Ga2ScYN4 (space group Cm), at 6 GPa
functional: PBE
remark: doubtful
effective mass of electrons: 0.19 m₀

V2C (space group P-3m1)
functional: AM05
density of states N(E) averaged over approximately E_F ± 0.2 eV: 0.505 states/eV per atom
⟨v_F⟩: 2.141 10⁵ m/s